Computed values

1. monoclinic Cu2HgSiS3Se in Cm, (010) face, 3.9 Å thick film: PBEsol VBM depth below vacuum 5.72 eV
2. monoclinic Ba2SrAl2As4 in C2/m, (010) face, 6.2 Å thick film: HSE06 VBM depth below vacuum 3.31 eV
3. Rb2Cd2SSe2 in C2/m, (110) surface, 8.1 Å film: AM05 VBM depth below vacuum 4.03 eV
4. LaAgOSe in P4/nmm, (100) surface, 8.2 Å film: HSE06 VBM depth below vacuum 4.13 eV
5. trigonal SrCu2Se2 in P-3m1, (11-20) face, 4.1 Å thick film: r2SCAN VBM depth below vacuum 3.82 eV
6. orthorhombic SrPtH4 in Immm, (001) face, 3.5 Å thick film: HSEsol VBM depth below vacuum 6.50 eV
7. trigonal Rb2HfF6 (rubidium hexafluorohafnate(IV)) in P-3m1, (11-20) face, 6.1 Å thick film: r2SCAN VBM depth below vacuum 8.43 eV
8. orthorhombic BaCu2Se2 in Pnma, (001) face, 16.0 Å thick film: PBEsol VBM depth below vacuum 2.95 eV
9. Ag5F4Br in I4/m, (100) surface, 3.9 Å film: WC VBM depth below vacuum 5.57 eV
10. tetragonal CuAsO4 in I41md, (110) face, 4.5 Å thick film: PBEsol VBM depth below vacuum 8.00 eV
11. GaCl3 (gallium chloride), 2D sheet: HSE06 VBM depth below vacuum 8.94 eV
12. monoclinic CaZnAs in C2/m, (001) face, 12.7 Å thick film: PBEsol VBM depth below vacuum 3.23 eV